Pd3Se (Immm) by r2SCAN => Pd 4d projected DOS at the Fermi level (states/eV per Pd atom) 0.65, Se 4p projected DOS at the Fermi level (states/eV per Se atom) 0.68
In2AuY (Cmcm) by r2SCAN => real relative permittivity (n² − k²) at 633 nm -0.57, absorptive part ε2 of the complex permittivity for 633 nm light 28
Sn5Ti3S12 (Pm) by r2SCAN+rVV10 => shear modulus 21.4 GPa, E 53.4 GPa, Poisson's coefficient ν 0.25, crystallographic density Dx 4.22 g/cm³, modulus of hydrostatic compression 32.8 GPa, universal anisotropy index A^U 1.3
Cu4La3As4O2 (I4/mmm) by r2SCAN => avg. Bader charge (La) 1.86 e, avg. Bader charge (Cu) 0.14 e, avg. Bader charge (As) -0.86 e, avg. Bader charge (O) -1.35 e
AuNaGeTe3 (P2_1/m) by r2SCAN+rVV10 => DOS(EF) (with SOC) 0.19 per eV per atom
Zr2Te (Pnma) by r2SCAN => g(EF) 0.63 per eV per atom
LaAgLi2Br6 (R3) by r2SCAN+rVV10 shifted to the HSE06 gap => direct absorption edge (α = 1 μm⁻¹) 4.80 eV, calculated onset–gap separation (E_onset − E_gap) 0.24 eV, direct absorption edge (α = 10 μm⁻¹) 4.93 eV, α_dir(589 nm) 0.00 per μm, ideal PCE at 0.5 μm absorber thickness (direct transitions only) 0.0 %
IrRuLa4 (Cmmm) by r2SCAN => crystallographic density Dx 7.14 g/cm³